Simulation summary

a-Y2O3 on a-SiO2, Y atom (bonded to 7 O at 2.29 to 2.55 Å; 3.2 Å into the amorphous Y2O3 from the interface) in a stack
functional: DFT-HSE06
remark: one small model of the interface
IAO atomic charge of yttrium in the electronic ground state: 1.31 e